Computed values

Te on Si's site next to a vacancy of Si in 4H-SiC (P63mc) (in the lowest form on its migration path) was studied in PBEsol (remark: not checked against measurements), where its relaxation volume (charge -2, Fermi level at the valence band top) equals 3.8 Å³ and its relaxation volume (charge -2, Fermi level at the conduction band bottom) equals 3.4 Å³.
Within PBEsol, oxygen-deficient Al-doped rutile TiO$_{2}$ (2 Ti-site Al and 1 O vacancy in 8 f.u.) (lowest arrangement found, (110) film strained 50% of the way to the lattice of RuO2, space group Cm, the ideal rutile cell's axes a ≤ b, single domain at 0 K and fixed strain) (remark: the same calculation in r2SCAN+rVV10 missed its lab check; the cell is polar, so this may be a frozen ferroelectric's response; undoped rutile TiO2 comes out much too soft) is found to have a mean static permittivity of 52.9, a static permittivity normal to the film of 30.0, a static permittivity along a of 30.7, a static permittivity along b of 30.7 and a static permittivity along c of 97.2.
Within transition-state theory on rev-vdW-DF2//r2SCAN+rVV10, the reaction [C6H6N]* + Ru(tmm)(CO)3 → [C6H6N]Ru(tmm)(CO)2* + CO (Ru(tmm)(CO)3 = tricarbonyl(trimethylenemethane)ruthenium) at a full inhibitor layer of aniline (bound by aniline → C6H6N* + ½ H2; 4.5 per nm²) on TiN(100) (clean surface) (1.78 nm² slab cell, gas phase at 10 Pa) (remark: not checked against measurements; from a constrained structure, not a true saddle; its electronic state is in doubt; the final products' energy is unknown; with estimated vibrations) is found to have a log10 of the net rate per site in s⁻¹, ignoring competing reactions (150 °C) of -68.8, a log10 of the net rate per site in s⁻¹, ignoring competing reactions (250 °C) of -56.1 and a log10 of the net rate per site in s⁻¹, ignoring competing reactions (350 °C) of -47.4.
the gas-phase reaction SiBr3CH3 → SiBr2CH3 + Br was studied in r2SCAN-D4//PBE0-D3(BJ) (remark: not checked against measurements), where its reaction enthalpy at 298 K equals 372.6 kJ/mol.
Within r2SCAN+rVV10, a surface Si atom (bonded to 4 Ni and Si, and to F of the adsorbate; level with the adsorbate-free surface's top heavy atom) beside intact adsorbed WF6 on bare, unpassivated NiSi(010) (space group No. 62, Pnma setting, b shortest) (surface coverage 0.89 nm⁻²) (remark: the thin slab distorts; the surface is metastable, as it has a lower form; partly dissociated, with a bond stretched by over 18%; at best metastable, as a reacted form is lower) is found to have a shortest bond length Si-Ni of 2.25 Å, a longest bond length Si-Ni of 2.40 Å, a bond length Si-Si of 2.46 Å and a bond length Si-F (to the adsorbate) of 1.68 Å.
Within PBEsol ΔSCF on r2SCAN+rVV10 geometries, a surface Rh atom (bonded to 9 Rh, and to S of the adsorbate; level with the adsorbate-free surface's top heavy atom) beside reacted SF6 (split into F3S (on Rh) and 3 × F (on Rh)) on clean Rh(111) surface (surface coverage 1.01 nm⁻²) (remark: its lab check passed, but had no case like this; other products may be lower) is found to have a core-level Rh 3d5/2 binding energy (from the Fermi level, calibrated to one measured line) of 306.72 eV and a core-level Rh 3d5/2 binding-energy shift (relative to the substrate's own line) of -0.50 eV.
Within transition-state theory on optB88-vdW//r2SCAN+rVV10, the reaction [C5H9O2]* + HfCp(NMe2)3 → NMe2* + [C5H9O2]Hf(C5H5)(NMe2)2* (HfCp(NMe2)3 = (cyclopentadienyl)tris(dimethylamido)hafnium) at a full inhibitor layer of pivalic acid (bound by tBuCOOH + OH* → C5H9O2* + H2O; 3.3 per nm²) on amorphous HfO2 with 6.7 OH per nm² (1.19 nm² cell, gas at 10 Pa) (remark: not checked against measurements; from a constrained structure, not a true saddle; one patch of a glass that a learned potential made; with estimated vibrations) is found to have a log10 of the rate constant of the reaction from the adsorbed state in s⁻¹ (250 °C) of -20.1.
Si on Ga's site next to a vacancy of Ga in CuAu-I ordered InGaAs2 (P-4m2) (an ordered alloy, in its lowest form at each charge) was studied in HSE06 (remark: not checked against measurements), where its change in formation energy at a hydrostatic volume change of -1.5% (charge -1, Fermi level at the valence band top) equals -111 meV, its change in formation energy at a hydrostatic volume change of +1.5% (charge -1, Fermi level at the valence band top) equals 85 meV, its change in formation energy at -2% biaxial strain in the (001) plane (charge -1, Fermi level at the valence band top) equals -147 meV, its change in formation energy at +2% biaxial strain in the (001) plane (charge -1, Fermi level at the valence band top) equals 10 meV, its change in formation energy at -1% strain under uniaxial stress along [100] of the tetragonal cell in the most favourable orientation (charge -1, Fermi level at the valence band top) equals -71 meV and its change in formation energy at +1% strain under uniaxial stress along [100] of the tetragonal cell in the most favourable orientation (charge -1, Fermi level at the valence band top) equals -25 meV.
the aqueous Si(OH)$_{3}$-CH$_{2}$CH$_{2}$SiH$_{3}$ + HF$_{2}$⁻ reaction (Si-C bond broken, SiC or SiCO cluster model) (3 further explicit waters, etchant at 1 mol/L, an alternative to the lowest path found, dissociative path) was studied in LC-ωPBE-D3(BJ)/SMD//B3LYP-D4 (remark: this method missed its lab check; the vibrations don't confirm a saddle), where its Gibbs energy barrier at 25 °C (largest rise from the reactants or any minimum reached first) equals 184.7 kJ/mol.
cerium-doped Hf$_{0.5}$Zr$_{0.5}$O$_{2}$ in the polar Pca2_1 phase, Ce on 6.25% of cation sites ((001) film with ε$_{xx}$ = ε$_{yy}$ = +3% in the film plane, one quasirandom Hf$_{15}$Zr$_{15}$Ce$_{2}$O$_{64}$ supercell, monodomain, index 1 for the long axis, index 3 for the polarization direction relative to fluorite) was studied in LDA (remark: not checked against measurements), where its elastic constant C11 equals 233 GPa, its elastic constant C22 equals 353 GPa, its elastic constant C33 equals 326 GPa, its elastic constant C23 equals 109 GPa, its elastic constant C13 equals 75 GPa and its elastic constant C12 equals 67 GPa.
Pca2₁ HfO$_{2}$ with 12.5% Sc on cation sites, compensated by vacancies on 3.12% of O sites ((001) layer biaxially strained by -2%, one Hf$_{28}$Sc$_{4}$O$_{62}$ quasirandom cell, no configurational averaging) was studied in r2SCAN+rVV10, where its mean Bader charge of Sc equals 2.11 e, its mean Bader charge of Hf equals 2.72 e and its mean Bader charge of O equals -1.36 e.
Within rev-vdW-DF2, BOC(CH$_{3}$)(CHC(CH$_{3}$)(O))_ad → acac_ad + B_ad on ruthenium (10$\bar{1}$1) (acac: acetylacetonate) (remark: this method missed its lab check; the barrier may be too low, as DFT didn't follow the whole path) is found to have an activation barrier from the adsorbed reactant of 1.04 eV.
An N atom (in C6H6N; bonded to H and C, and to 2 Mo of the surface) of the adsorbed product of the step aniline → NHPh* + H* (aniline dissociates at a bond to H) on clean Mo(110) surface (surface coverage 0.89 nm⁻²) was studied in RPBE ΔSCF on r2SCAN+rVV10 geometries (remark: not checked against measurements; the product may have lower forms), where its core-level N 1s binding-energy shift (relative to N bonded to 2 H and C in gaseous aniline, after adding the adsorbate-free surface's work function) equals -2.26 eV.
Ge substituting for one Al atom at a depth of 4.4 Å in Al/Ir-terminated IrAl(110) was studied in r2SCAN+rVV10 on rescaled rev-vdW-DF2 geometries (remark: the same calculation in rev-vdW-DF2 missed its lab check on pure metals), where its substitution energy (Ge taken from solid Ge, Al returned to solid Al) equals 2.24 eV.
Within HSE06 + one-dimensional multiphonon theory, selenium substituting for oxygen in InGaZnO$_{4}$ (P2/m, no. 10) (ordered cation arrangement, at the O site with 1 Ga and 3 In nearest neighbours, mean distance 2.15 Å, net magnetization 1 μB in charge state +1 and 0 μB in charge state 0, metastable structure in charge state +1) (remark: one charge is never the lowest (negative U); the carrier changes its orbital on the way; other routes probably dominate; depends on where the coupling is taken; such values missed their lab check badly, and real capture can be far faster) is found to have a direct multiphonon capture cross-section at 300 K (electron capture at charge +1) of 5.6e-22 cm², a direct multiphonon capture cross-section at 150 K (electron capture at charge +1) of 4.4e-23 cm², a direct multiphonon capture cross-section at 450 K (electron capture at charge +1) of 3.1e-21 cm², a direct multiphonon capture coefficient at 300 K (electron capture at charge +1) of 1.3e-14 cm³/s and an activation energy of the capture cross-section near 300 K (electron capture at charge +1) of 0.11 eV.
Within HSE06 on r2SCAN geometries, an O atom (bonded to 3 Ga; 2.28 Å from the defect) at an O vacancy holding one H (charge -1; as H on metal; the missing O was bonded to 3 Ga; nearest metals Ga at 1.7 Å, Ga at 1.8 Å, Ga at 2.5 Å, Ga at 3.0 Å and Ga at 3.7 Å) in amorphous Ga$_{2}$O$_{3}$ (remark: such values missed their lab check; a learned potential made the glass; metals trap two of the electrons, and in HSE06 such forms are almost never as stable as charge +1) is found to have a quadrupole coupling C_Q of ¹⁷O of 5.40 MHz.